First-principles data

| crystal | space group | system | method | remark | energy per atom referenced to the P3m1-ordered phase with 6% unlike pairs [meV atom⁻¹] |
|---|---|---|---|---|---|
| Mo2Se3Te | P-3m1 | P-3m1 order with 24% unlike pairs | LDA (VWN) | doubtful: it includes the strain energy of another functional's geometry | 1.045 |
| W2Se3Te | P-6m2 | P3m1 order with 9% unlike pairs | PBE+D3(BJ) | - | 0.696 |